Computed values

## amorphous InGaZnO4 of low density (4.75 g/cm³), O atom (bonded to 2 In and 2 Zn at 1.96 to 2.32 Å), defect-free, quenched sample 4
r²SCAN with semicore states results
remark: such values missed their lab check; a learned potential made the glass
quadrupole coupling C_Q of ¹⁷O: -2.90 MHz